With r²SCAN, we obtain for an O atom (of a hydroxyl; neighbours In at 2.18 Å (which has 5 O), In at 2.26 Å (4 O); H at 0.975 Å; 0.98 Å from the defect) at interstitial H (charge -1; as a hydroxyl; nearest metals Ga at 2.4 Å, In at 2.5 Å, Zn at 2.6 Å, In at 2.6 Å and Ga at 3.5 Å) in amorphous InGaZnO4 quenched at 3 K/ps (remark: not checked against measurements; a learned potential made the glass; metals trap two of the electrons, and in HSE06 such forms are almost never as stable as charge +1; includes a lasting rearrangement of the glass; without the cell's charged background, about 0.2 eV higher per unit of positive charge; with the core hole its sign may differ) an initial-state chemical shift of the O 1s binding energy from its mean in the defect-free film of -0.09 eV and an O 1s binding energy shift without final-state effects, relative to the same atom in the absence of the defect of 0.01 eV.